Calculated properties

1. SrCaGe(001)/Ta3N5(001) heterointerface: r2SCAN+rVV10 with HSE06 band edges band offset VBM(SrCaGe) − VBM(Ta3N5) 1.99 eV, band offset CBM(SrCaGe) − CBM(Ta3N5) 0.607 eV